Simulation summary

Formula & Symmetry & System & Functional & Remark & Result \\
\hline
zinc-blende GaP & F-43m, no. 216 & Pd$_\text{Ga}$ center, total spin moment of 1 μB in the -2 charge state and 0 μB in the -3 charge state & HISS & such values missed their lab check & relaxation energy (charge -2, from the geometry of charge -3) 0.19 eV; Huang Rhys factor (charge -2, from the geometry of charge -3) 9.7; effective phonon energy (charge -2, along the -2/-3 configuration coordinate) 18 meV; relaxation energy (charge -3, from the geometry of charge -2) 0.18 eV; Huang Rhys factor (charge -3, from the geometry of charge -2) 9.2; effective phonon energy (charge -3, along the -2/-3 configuration coordinate) 18 meV \\
gas-phase dissociative electron attachment e⁻ + Pt(CO)3(NMe3) → Pt(CO)2(NMe3)⁻ (as loosely held pieces) + CO & - & - & r2SCAN-D4//ωB97X-D3(BJ) & not checked against measurements & thermochemical threshold energy at 0 K 0.28 eV \\
gas-phase dissociation MnCp(CO)2(PH3)⁺ → MnCp(CO)2 + PH3⁺ & - & - & ωB97M-V//ωB97X-D3(BJ) & not checked against measurements; the double hybrid and the other functionals disagree; a ground state's spin is unsure & dissociation energy at 0 K 4.56 eV \\
amorphous oxide of In and Ga in the atomic ratio 3:1 & - & In atom (with a share of the trapped electrons; neighbours O at 2.06, 2.09, 2.11 and 2.25 Å; nearest metal In at 2.85 Å; 6.52 Å from the defect) at interstitial H (charge -1; as a hydroxyl; nearest metals In at 2.5 Å, In at 2.5 Å, In at 2.6 Å, In at 2.8 Å and In at 3.2 Å) & HSE06 ΔSCF on r2SCAN geometries & not checked against measurements; a learned potential made the glass; metals trap two of the electrons, and in HSE06 such forms are almost never as stable as charge +1; includes a lasting rearrangement of the glass; without the cell's charged background, about 0.2 eV higher per unit of positive charge & core-level In 3d binding-energy shift (relative to its element's mean in the defect-free film) -0.43 eV \\
wurtzite AlN & - & (N$_\text{i}$–Hf$_\text{Al}$) defect complex, charge +1, C1 but nearly Cs symmetry, local vibrational mode: the only one, mainly a stretch of N-N & DFT-r2SCAN & the structure changed as it relaxed & isotope shift of the harmonic wavenumber (¹⁵N in place of ¹⁴N at the defect's N) -20.2 cm-1; isotope shift of the harmonic wavenumber (¹⁵N in place of ¹⁴N at an N 1.36 Å from the defect's N) -21.9 cm-1 \\
tungsten nitride (W$_2$N) & I4$_1$/amd, no. 141 & free-standing wire, 0.55 nm across and running along [110],, W$_8$N$_4$ per period, 12 atoms in total & DFT-r2SCAN & partly reconstructed from the ideal cut; magnetic here, unlike the bulk, perhaps spuriously & mean change in bond length on relaxing from the ideal cut -1.8 %; largest distance between nuclei across the wire 4.9 Å \\
amorphous oxide of In and Zn in the atomic ratio 1:1 & - & Zn atom (bonded to 5 O; to 4 O without the defect; 3.34 Å from the defect) at an O vacancy (charge +2; the missing O was bonded to 2 In and 2 Zn; nearest metals In at 2.1 Å, In at 2.2 Å, Zn at 2.4 Å, Zn at 2.7 Å and Zn at 3.3 Å) & LAK on r2SCAN geometries & such values missed their lab check; a learned potential made the glass & quadrupole coupling C_Q of ⁶⁷Zn 16.6 MHz \\
dissociation of adsorbed Cu(CH$_3$CH(CH$_3$)NC(CH$_2$)NCH(CH$_3$)CH$_3$) into adsorbed Cu and adsorbed CH$_3$CH(CH$_3$)NC(CH$_2$)NCH(CH$_3$)CH$_3$ on the Al/Cu-terminated (001) surface of η2-CuAl, indexed with b < c < a & - & - & RPBE//rev-vdW-DF2 & this method puts whole depositions too far uphill & reaction energy (each species adsorbed separately) 0.14 eV \\
sapphire (Al$_2$O$_3$) & - & Be$_\text{Al}$ center, charge +1, spin 1, about C1 symmetry, nucleus: Al with 6 O at 1.82 to 1.98 Å, 1.89 Å from the atom with the most spin & DFT-HSE06 & the isotropic part lacks core polarization & principal ²⁷Al hyperfine value (smallest in size) -10.6 MHz; principal ²⁷Al hyperfine value (middle in size) -12.4 MHz; principal ²⁷Al hyperfine value (largest in size) -12.7 MHz \\
Ru(0001), with a quarter layer of O in hcp hollows (2×2) & - & band of the Hf-O stretch of O bonded to Hf and two Ru (one mode per cell) at the reacting site after the step HfCl4 → HfCl3* + Cl*, 1.0 nm² cell & DFT-PBEsol & such values missed their lab check in r2SCAN+rVV10; the product may have lower forms & harmonic wavenumber 558 cm-1 \\
Al-terminated θ-CuAl2(001) precovered with 2.2 dmap per nm², with AlCl3 adsorbed & - & 1.83 nm² cell, dmap: 1-dimethylamino-2-propoxide & rev-vdW-DF2 & this method missed its lab check on clean surfaces; the surface itself rearranges; the layer rearranges into a higher form than its reference, and a lower one may exist & adsorption energy (negative if bound) -2.00 eV \\
elementary step Hf(NH$_3$)I$_3$* → Hf(NH$_3$)I$_2$* + I* at the Hf/N-terminated (100) surface of HfN & - & - & harmonic transition-state theory on r2SCAN+rVV10//rev-vdW-DF2 & the same calculation in rev-vdW-DF2 missed its lab check on barriers & log10 of the forward rate constant in s⁻¹ (200 °C) 10.4; log10 of the forward rate constant in s⁻¹ (300 °C) 10.8; log10 of the forward rate constant in s⁻¹ (400 °C) 11.0; log10 of the backward rate constant in s⁻¹ (300 °C, per site at unit coverages) 10.4 \\
cyclo[C(CH$_2$CH$_3$)CH$_2$CH$_2$CH$_2$CH$_2$]_ads → cyclo[C(CH$_2$CH$_3$)CH$_2$CH$_2$CH$_2$CH]_ads + H_ads at the Al/Ru-terminated RuAl(110) surface & - & - & harmonic transition-state theory on rev-vdW-DF2 & this method missed its lab check on barriers & log10 of the backward rate constant in s⁻¹ (300 °C, per site at unit coverages) 6.1 \\
gallium aluminum phosphide (GaAl$_3$P$_4$) & P-43m, no. 215 & Co$_\text{Al}$ center, alloy with an ordered atomic arrangement & DFT-HSE06 & - & distance from the Co atom to its nearest neighbour, P (charge +1) 2.30 Å; displacement of the Co atom from the lattice site (charge +1) 0.02 Å; distance from the Co atom to its nearest neighbour, P (charge 0) 2.33 Å; displacement of the Co atom from the lattice site (charge 0) 0.00 Å; distance from the Co atom to its nearest neighbour, P (charge -1) 2.34 Å; displacement of the Co atom from the lattice site (charge -1) 0.00 Å \\
silicon nitride wet-etch step in which aqueous F⁻ with NH$_4$⁺ breaks the Si-N bond of the model cluster Si(NH$_2$)F$_2$-NHSiH$_3$ & - & associative route in 1 M pre-associated etchant with 3 extra explicit solvent waters & ωB97M-V/C-PCM//B3LYP-D4 & this method missed its lab check & Gibbs energy of the fourth transition state relative to the separated reactants (H transfer, 25 °C) -23.2 kJ/mol; Gibbs energy of the fourth intermediate relative to the separated reactants (adduct, 25 °C) -52.1 kJ/mol; Gibbs energy of the fifth transition state relative to the separated reactants (Si-N breaks, 25 °C) -22.7 kJ/mol; Gibbs energy of the product complex relative to the separated reactants (25 °C) -59.6 kJ/mol \\
wet-etch cleavage of the Si-C bond of SiF$_3$-CH$_2$Cl by F⁻ in water (cluster stand-in for an as-deposited or plasma-exposed low-k film) & - & 1 M etchant, 3 more waters treated explicitly, associative channel & r2SCAN-D4/SMD//B3LYP-D4 & this method missed its lab check & Gibbs energy barrier at 25 °C (largest rise from the reactants or any minimum reached first) 99.8 kJ/mol; log10 of the Eyring rate per bond in s⁻¹ (25 °C, 1 mol/L of etchant) -4.7 \\